DFT results

wurtzite InP (P63mc), (10-10) surface, 14.6 Å film
functional: HSE06@PBE
ionization energy: 5.54 eV
experiment: InP (phase not stated): ionisation energy = 5.69 eV (photothreshold)

(010) Sn₈AuPd surface (C222), 11.7 Å film
functional: PBEsol
remark: doubtful: it includes the strain energy of another functional's geometry
surface energy: 0.49 J/m2

(0001) hexagonal close-packed ruthenium surface, 17.0 Å film
functional: PBE
density of states within about 0.2 eV of the Fermi level: 1.029 states/eV per atom

Ir₆Ru (C2/m), neutral Ir vacancy (V_{Ir}) (next to 11 Ir and 1 Ru), 28-atom cell
functional: PBEsol
mean outward shift of the defect site's first shell of neighbours: -0.024 Å
largest shift of a host atom: 0.035 Å

Ni₂V, (001) surface slab, about 8 Å thick, with Pt for the outermost Ni
functional: PBEsol
mean distance to the nearest neighbour: 2.446 Å
height between the outermost atoms: 6.469 Å
distance from a replaced site to the nearest atom of the rest of the film: 2.568 Å

Ti₅HfN₆ (P2/m)
functional: r2SCAN
density of states within about 0.4 eV of the Fermi level: 0.403 states/eV per atom

titanium orthosilicate (TiSiO₄) (C2), Ga substituting for Si (Ga_{Si}), 1 in 6
functional: r2SCAN
calculated widest gap near the Fermi level: 4.333 eV
calculated gap between filled and empty levels: 0.000 eV

Na2Si2Se5 (Cmcm), neutral H interstitial, 36-atom cell, from the pure elements
functional: PBEsol
defect formation energy: 2.02 eV

ScLuY₂O₆ (R3)
functional: PBEsol
mean electron mass: 0.59 m_e

orthorhombic-II zirconia
functional: PBEsol
energy of formation: -3.46 eV/atom
experiment: ZrO2 (baddeleyite, P21/c): formation enthalpy = -1100.6 kJ/mol (298 K)

GaAlNAs (R3m), neutral Ga vacancy, 28-atom cell
functional: PBE
largest shift of a host atom: 0.453 Å

InGa3As3Sb (Cm), (010) surface, 10.4 Å film
functional: r2SCAN
electron affinity: 4.12 eV

Mg5AlZn2 (Amm2)
functional: PBE
remark: doubtful: the cell and its end members may not have kept one structure
energy of mixing from Mg5Al3 and Mg5Zn3 in the Amm2 structure: 6.839 meV/atom

bismuth phosphide (BiP) (R3m), (112̄0)-oriented surface, 6.1 Å film
functional: PW91
ionization energy: 4.59 eV

WP, (100) film, about 9 Å thick, with N for the outermost P
functional: PBE
work function: 4.69 eV

Mg3SSe2 (P3m1), (11-20) surface, 8.3 Å film
functional: HSE06@PBE
calculated band gap: 3.76 eV

rhodium (Rh), (111) surface slab, about 11 Å thick, with Ir for the outermost Rh
functional: WC
density of states within about 0.2 eV of the Fermi level: 1.267 states/eV per atom

wurtzite AlN (P63mc), (10-10) surface, 8.1 Å film
functional: PBE+D3(BJ)
ionization energy: 5.71 eV
experiment: AlN (P63mc): ionisation energy = 9.5 eV (air-exposed epitaxial film, unchanged after sputter and anneal, synchrotron ARUPS)

(101) GaNaTe₂ surface (I4/mcm), 7.8 Å film
functional: PBEsol
ionization energy: 4.99 eV

hafnium diselenide (HfSe₂) (P3̄m1), under -0.75% of biaxial strain in the (0001) plane
functional: rev-vdW-DF2
calculated gap between filled and empty levels: 0.145 eV

C15 Zn₂Hf
functional: LDA
density of states within about 0.4 eV of the Fermi level: 0.921 states/eV per atom

(111) L12 FePd₃ surface (Pm3̄m), 8.8 Å film
functional: PBE
remark: doubtful: it includes the strain energy of another functional's geometry
surface energy: 1.37 J/m2

(001) rock-salt zirconium nitride surface, 4.6 Å film
functional: PBE
density of states within about 0.2 eV of the Fermi level: 0.479 states/eV per atom

wurtzite GaAs (P63mc), (11-20) surface, 8.0 Å film
functional: PW91
ionization energy: 5.24 eV
experiment: GaAs (F-43m): ionisation energy = 5.56 eV

hafnium nitride (HfN) (P6₃/mmc), neutral native N interstitial (Nᵢ), 36-atom cell
functional: PBEsol
density of states within about 0.4 eV of the Fermi level: 0.222 states/eV per atom

Al6N3As2P (P31m)
functional: LDA
density of states within about 0.4 eV of the Fermi level: 0.082 states/eV per atom
energy of mixing from Al2NP and Al2NAs in the P3m1 structure: 1.527 meV/atom

LaYTa2O8 (C2)
functional: LAK
remark: doubtful: it includes the strain energy of another functional's geometry
energy of formation: -3.63 eV/atom

Cu₃YBa₂O₈ (P4/mmm), neutral O vacancy (V_{O}) (site 3 of 3), 28-atom cell, from the pure elements
functional: MACE-MPA-0 (machine-learned potential)
defect formation energy: -0.13 eV

Al₃Th (P6₃/mmc), neutral Al vacancy (V_{Al}), 24-atom cell
functional: r2SCAN
density of states within about 0.4 eV of the Fermi level: 0.419 states/eV per atom

MgBrI, 2D sheet
functional: revPBE+D3(BJ)
remark: doubtful
ionization energy: 5.97 eV

Ba5SrPbSnO2 (P4/mmm)
functional: PBE
remark: doubtful: it includes the strain energy of another functional's geometry
energy of formation: -1.36 eV/atom

cassiterite (tin dioxide), (100)-oriented surface, 7.1 Å film
functional: r2SCAN
ionization energy: 8.33 eV
experiment: SnO2 (P42/mnm): ionisation energy = 7.9 eV